Simulation summary

[SevenNet-l3i5 (machine-learned potential)] Mg2Pt2TlHgSi2 (P3m1, trigonal), (0001)-plane biaxial strain: +1.6%: energy relative to the unstrained cell = 4.321 meV/atom, mean in-plane stress, positive in tension = 2.091 GPa
[rev-vdW-DF2] ordered AgTa0.5Nb0.5O3 (R3, rhombohedral), (0001)-plane biaxial strain: -2%: energy relative to the unstrained cell = 7.810 meV/atom, mean in-plane stress, positive in tension = -5.191 GPa
[LDA] W2SSe3 (P3m1), +1.5% biaxial strain in the (0001) plane: energy relative to the unstrained cell = 6.967 meV/atom, mean in-plane stress, positive in tension = 3.848 GPa
[PET-OMat-S+D3(BJ) (machine-learned potential)] K2Li3GaO4 (P21/c), +0.8% biaxial strain in the (001) plane: energy relative to the unstrained cell = 0.571 meV/atom, mean in-plane stress, positive in tension = 0.927 GPa
[rev-vdW-DF2] HfPtS2Te2 (Pm, monoclinic), (001)-plane biaxial strain: +2%: energy relative to the unstrained cell = 3.792 meV/atom, mean in-plane stress, positive in tension = 1.373 GPa
[Stillinger-Weber (force field)] MoTe2, sheet, +4.8% uniaxial strain along a shortest lattice vector: energy relative to the unstrained cell = 20.05 meV/atom, uniaxial stress, positive in tension = 3.548 N/m
[PET-OMAD-S (machine-learned potential)] wurtzite CdS (P6_3mc, hexagonal), uniaxial [0001] strain of +2.4%: energy relative to the unstrained cell = 2.970 meV/atom, uniaxial stress, positive in tension = 1.627 GPa
[MACE-MPA-0 (machine-learned potential)] LaPt3Ga2 (P6/mmm, hexagonal), (0001)-plane biaxial strain: +1%: energy relative to the unstrained cell = 2.577 meV/atom, mean in-plane stress, positive in tension = 2.169 GPa
[WC] scheelite-type AgReO4, +3.6% biaxial strain parallel to (100), zero out-of-plane strain: energy relative to the unstrained cell = 11.59 meV/atom, mean in-plane stress, positive in tension = 3.351 GPa
[PET-OMAD-S (machine-learned potential)] ZrTiNb4N6 (C2), +0.8% biaxial strain in the (001) plane: energy relative to the unstrained cell = 1.635 meV/atom, mean in-plane stress, positive in tension = 3.044 GPa
[PET-MAD-S 1.6+D3(BJ) (machine-learned potential)] NaSb (P2_1/c, monoclinic), -2.4% biaxial strain parallel to (100), zero out-of-plane strain: energy relative to the unstrained cell = 6.672 meV/atom, mean in-plane stress, positive in tension = -1.688 GPa
[r2SCAN+D4] fluorite CdF2 (Fm-3m), -3.6% biaxial strain in the (001) plane: energy relative to the unstrained cell = 22.82 meV/atom, mean in-plane stress, positive in tension = -8.048 GPa